crystal	space group	system	theory	work function Φ [eV]
trigonal hafnium(IV) telluride (0001) surface	P-3c1	-	r2SCAN+rVV10	4.86
orthorhombic NiIrSn2 (011) surface	Pnnm	without spin polarization	r2SCAN+rVV10	4.37